Compound; Space group; System; Functional; Remark; Result
monoclinic hafnium tin oxide HfSn3O8; Cm, no. 8; neutral V_O (site 6 of 8), relative to the pure elements, supercell of 36 atoms; SevenNet-l3i5+D3(BJ) (machine-learned potential); -; defect formation enthalpy ΔHf 4.29 eV
trigonal BiSb5Se2Te7; P3m1, no. 156; neutral Te_Sb (site 4 of 5), relative to the pure elements, supercell of 45 atoms; rVV10; -; defect formation enthalpy ΔHf 0.94 eV
orthorhombic intermetallic Ir3Ni(110) surface; Pmmm, no. 47; 4.4 Å thick; DFT (PBEsol); -; D(E) averaged from about 0.2 eV below to about 0.2 eV above EF 1.526 states/eV per atom
tetragonal intermetallic VMn2Al5; I4/mmm, no. 139; -; DFT (PBEsol); -; "elastic stiffness coefficient c13 91.12 GPa; elastic stiffness coefficient c33 209.3 GPa; elastic stiffness coefficient c44 112.0 GPa; max. atomic spin moment ms 2.139 Bohr magnetons; ν (Hill average) 0.226; vL (polycrystal) 7.575 km/s"
trigonal palladium tin phosphide Pd6Sn2P; P31m, no. 157; neutral C_i, relative to the pure elements, supercell of 27 atoms; r2SCAN+D3(BJ)-ATM+SOC; doubtful: it includes the strain energy of another functional's geometry; defect formation enthalpy ΔHf 3.67 eV
Sn2GeSe6; C2/m; -; PBEsol+D3; -; calculated lowest direct bandgap 0.324 eV
tetragonal intermetallic SrAg2Zn2; P4/nmm, no. 129; -; PET-OMat-S (machine-learned potential); -; lowest optical-branch frequency at the BZ center (negative for an imaginary mode) 26.78 cm-1
orthorhombic intermetallic MgScZn3(001) surface; Cmcm, no. 63; 6.5 Å thick; hybrid DFT (HSE06); doubtful: it includes the strain energy of another functional's geometry; surface energy 1.28 J m⁻²
La2AuAl7; P4mm; neutral Au vacancy, 40-atom cell; hybrid DFT (HSE06); -; D(E) averaged from about 0.4 eV below to about 0.4 eV above EF 0.289 states/eV per atom
trigonal silver fulminate (AgNCO); -; As_C, 1/6 substitution; DD-RSH-CAM; -; "calculated maximum bandgap in the neighbourhood of the Fermi energy 3.273 eV; calculated energy gap between occupied and unoccupied states 3.273 eV; total spin moment per cell 1 Bohr magnetons; max. atomic spin moment ms 0.410 Bohr magnetons"
CdHg2Zn3Te6; Pm; neutral Cd-on-Hg antisite (site 1 of 2), 24-atom cell, from the pure elements; hybrid DFT (HSE06); doubtful: it includes the strain energy of another functional's geometry; defect formation enthalpy ΔHf -0.61 eV
monoclinic ordered Mg0.25Cd0.25Zn0.5Te0.375Se0.625; Pm, no. 6; -; DFT (r2SCAN); -; formation energy per atom -0.81 eV atom⁻¹
rhombohedral indium oxide In6O; R-3m, no. 166; F_O, 1/4 substitution; DFT (r2SCAN); -; "cell length a 8.275 Å; c 21.36 Å; mean dopant–neighbour distance over the 3 closest atoms 2.376 Å; atomic volume change ΔΩ/Ω0 -1.358 %"
NiAs-type aluminum arsenide; P6_3/mmc, no. 194; Ta_Al, 1/18 substitution; DFT (r2SCAN); -; energy of substitution 0.33 eV
Ca2Rh2SnSiN2; P21/m; -; PET-OMAD-S (machine-learned potential); -; formation energy per atom -0.80 eV atom⁻¹
cubic lanthanum iron fluoride LaFeF6(001) surface; Fm-3m, no. 225; 8.5 Å thick; HSE12; -; max. atomic spin moment ms 4.374 Bohr magnetons
tetragonal NdRuAsO(100) surface; P4/nmm, no. 129; 4.0 Å thick; PBEsol+SOC; -; surface energy 1.44 J m⁻²
YSnSe2O; Cmme; Gd substituting for Y, 1 in 6; rVV10; -; energy of substitution 0.11 eV
MgCdZn3Te5; Imm2; (010) surface, 8.8 Å film; DFT (PBEsol); -; valence band maximum below the vacuum level 5.33 eV
A15 Nb3Ir; -; Cu_Nb, 1/24 substitution; HISS; -; D(E) averaged from about 0.4 eV below to about 0.4 eV above EF 0.422 states/eV per atom
hexagonal intermetallic Ta2PtAl3; P6_3/mmc, no. 194; -; DFT (PBEsol); -; bulk modulus 191 GPa
trigonal KGeO6I; P312, no. 149; -; r2SCAN+rVV10; doubtful; reciprocal of the direction-averaged inverse hole effective mass 4.763 m_0
rhombohedral ordered InP0.375As0.625; R3m, no. 160; neutral V_P (site 2 of 3), 48-site supercell; DFT (r2SCAN); -; "average outward breathing displacement of the defect's nearest neighbours -0.172 Å; displacement d_max of the most displaced host atom 0.478 Å"
Sr2CaAu2; P4/mbm; neutral Sr-on-Ca antisite, 40-atom cell, from the pure elements; MACE-MPA-0 (machine-learned potential); -; defect formation enthalpy ΔHf 0.12 eV
tetragonal intermetallic NbCo4Al5(110) surface; P4/mmm, no. 123; 6.0 Å thick; hybrid DFT (HSE06); -; calculated energy gap 0.00 eV
monoclinic intermetallic Mn2Ni4Zn3(001) surface; C2/m, no. 12; 14.7 Å thick; hybrid DFT (HSE06); -; "D(E) averaged from about 0.2 eV below to about 0.2 eV above EF 0.343 states/eV per atom; near-EF spin polarization -28.39 %; max. atomic spin moment ms 4.022 Bohr magnetons"
Zr6CuGe2; P-62m; -; DFT (PBEsol); -; cell volume per atom 19.4 Å³/atom
monoclinic calcium niobium oxide Ca5NbO6; C2/m, no. 12; -; DFT (PBEsol); -; formation energy per atom -2.74 eV atom⁻¹
tetragonal Al2GeTe; I-42d, no. 122; Se_Te, 1/10 substitution; hybrid DFT (HSE06); -; "calculated maximum bandgap in the neighbourhood of the Fermi energy 1.669 eV; calculated energy gap between occupied and unoccupied states 1.669 eV"
tetragonal intermetallic Sr2MgIn2(100) surface; P4/mbm, no. 127; 11.9 Å thick; r2SCAN+D3(BJ); -; surface energy 0.74 J m⁻²
KBaBi; P63/mmc; -; DFT (r2SCAN); -; formation energy per atom -0.93 eV atom⁻¹
trigonal intermetallic Sc3Ru2Pt; P-3m1, no. 164; neutral V_Pt, 36-site supercell; DFT (r2SCAN); -; D(E) averaged from about 0.4 eV below to about 0.4 eV above EF 0.476 states/eV per atom